Computed values

At the DFT (PBE) level, H2KNaTe2 in #6 (under uniaxial strain of +3.6% in the [010] direction) shows an effective mass of electrons of 0.32 m0.